Computed values

single N-for-O substitution in an amorphous oxide with cation composition In:Ga:Zn = 3:1:2, oxygen position formerly bound to one gallium (1.80 Å) and two indium atoms (2.07, 2.24 Å)
functional: DD-PBE0
remark: a learned potential made the glass; not checked against measurements, and a related check on crystals missed; one site in one model
E_c − ε(+1/−1): 0.65 eV
ε(+1/−1) − E_v: 2.36 eV

MoHCp(CO)3 adsorbed on Mo(110)
functional: detailed balance with unit sticking on RPBE//rev-vdW-DF2
remark: the same calculation in rev-vdW-DF2 missed its lab check on binding energies; some starts fell apart, so it may be short-lived
log10 of the rate constant for desorption in s⁻¹ at 200 °C: -10.5
log10 of the rate constant for desorption in s⁻¹ at 300 °C: -5.0
log10 of the rate constant for desorption in s⁻¹ at 400 °C: -1.2

WI2_ads → WI_ads + I_ads on silicon-terminated tetragonal WSi2(112)
functional: r2SCAN+rVV10//rev-vdW-DF2
remark: this method puts whole depositions too far uphill
ΔE_r (each adsorbed species calculated separately): -0.02 eV

OH/H-terminated Si(100)-(2×1) (one of each per dimer, all OH on the same side of the dimer row), band of the rock of CH3 bonded to C (mixed with the skeletal bend at N bonded to two C and Hf; skeletal bend at Hf bonded to three N and O; the 3rd highest in wavenumber of 3 such; one mode per cell) at the reacting site after the step O-H* + Hf(NEtMe)4 → O-Hf(NEtMe)3* + HNEtMe, 1.2 nm² supercell
functional: r2SCAN+rVV10
remark: not checked against measurements; this method's intensities are noisy on Si and Ge, and weak ones by twofold or more; the product may have lower forms
infrared intensity I_⊥ (per cell, field perpendicular to the surface plane): 0.6 km/mol

amorphous Si3N4 with 4.3 NH2/nm² and 4.3 NH/nm², band of the Si-N stretch of NH bonded to two Si (mixed with the rock of NH2 bonded to Si; bend of NH bonded to two Si; one mode per cell), 1.2 nm² supercell
functional: rev-vdW-DF2
remark: such values missed their lab check in r2SCAN+rVV10; one small patch, and a learned potential made the glass; less sure, as it couples to atoms that were held
ω_harm: 878 cm⁻¹

Sb on S's site in free-standing monolayer 2H-WS2
functional: rev-vdW-DF2
remark: such values missed their lab check
ε(+1/0) − E_v: -0.23 eV
E_c − ε(+1/0): 2.10 eV
defect level ε(+1/0) with respect to the vacuum level: -6.16 eV
ε(0/−1) − E_v: 0.70 eV
E_c − ε(0/−1): 1.16 eV
defect level ε(0/-1) with respect to the vacuum level: -5.22 eV

ordered InAs0.25P0.75 (space group P-43m), interstitial nitrogen atom, ordered alloy
functional: r2SCAN+rVV10 with HSE06 band edges
remark: a lower state may be missing
ε(+1/0) − E_v: 0.36 eV
E_c − ε(+1/0): 0.78 eV

gas-phase reaction MoBr2 → MoBr + Br
functional: a collision-limit estimate on r2SCAN-D4//PBE0-D3(BJ)
remark: not checked against measurements
common logarithm of an upper bound on the high-pressure-limit rate constant in s⁻¹ at 200 °C: -20.3
common logarithm of an upper bound on the high-pressure-limit rate constant in s⁻¹ at 300 °C: -14.0
common logarithm of an upper bound on the high-pressure-limit rate constant in s⁻¹ at 400 °C: -9.6

clean amorphous Al2O3, Ti atom (in Cl3Ti; bonded to 3 Cl, and to 2 O of the surface) of reacted TiCl4 (split into Cl3Ti (on Al and O) and Cl (on Al)), surface coverage 0.90 nm⁻²
functional: r2SCAN ΔSCF on r2SCAN+rVV10 geometries
remark: its lab check passed, but had no case like this; one small patch, and a learned potential made the glass; its calibration, in a metal, may not carry over; other products may be lower; less sure, as electrons probably drifted into a level that the hole pulls down; less sure for a transition metal in a compound
Ti 2p3/2 XPS binding energy referred to the vacuum level of the surface before adsorption and calibrated to a single measured peak: 464.20 eV

gas-phase reaction AlH2(nPr) → AlH3 + propene
functional: ωB97M-V//PBE0-D3(BJ)
remark: this method missed its lab check; the saddle lies below the separated products
enthalpy of activation at 298 K (one step): 105.4 kJ mol⁻¹
activation Gibbs energy ΔG‡ at 298 K and 1 bar for a single step: 111 kJ mol⁻¹
activation Gibbs energy ΔG‡ at 500 K and 1 bar for a single step: 114 kJ mol⁻¹
activation Gibbs energy ΔG‡ at 700 K and 1 bar for a single step: 117 kJ mol⁻¹

Ir/IrSi(011), Si-terminated, axes b < a < c, 1.57 nm² surface supercell
functional: optB88-vdW//rev-vdW-DF2
remark: not checked against measurements; the surface itself rearranges; lies above a mixture of thinner and denser layers in rev-vdW-DF2; may be far too high, as forms that rebuild the surface were set aside
E_f per adsorbate at 10.2 nm⁻² (average, referenced to bulk Ir): 0.75 eV
E_f per adsorbate at 12.7 nm⁻² (average, referenced to bulk Ir): 0.65 eV

gas-phase reaction Zn(iPr)Cl → ZnCl + iPr
functional: CCSD(T)//PBE0-D3(BJ)
remark: the same calculation in ωB97M-V missed its lab check
BDE at 298 K: 289.7 kJ mol⁻¹